First-principles data

With r²SCAN, we obtain for CaYNi10 (Pmmm) a DOS(E_F) of 0.76 per eV per atom. Calculations on Ca3AgGa3Ge2 (P-62m) with r²SCAN yield a DOS(E_F) of 0.19 per eV per atom. With r²SCAN, we obtain for CrPt8Cu2 (C2/m) a DOS(E_F) of 0.87 per eV per atom. With r²SCAN, we obtain for Ti3PdPt2In2Al (Amm2) a DOS(E_F) of 0.20 per eV per atom.